Computed values

optB88-vdW predicts that Na2ThBr6 (P-31m) has a ΔE_f of -2.00 eV atom⁻¹.
PBEsol predicts that ZnInGaHfN4 (Pm) (remark: doubtful) has a hole effective mass (harmonic mean over directions) of 0.298 m₀.
v2-sregTM predicts that Pd2AuSn (Fm-3m) has a D(E) averaged from about 0.2 eV below to about 0.2 eV above E_F of 0.384 states/eV per atom and an average Fermi velocity of 9.529 10⁵ m/s.
PBEsol gives Ba2Sr2As2O (I4/mmm) a Debye temperature (elastic) of 261.0 K.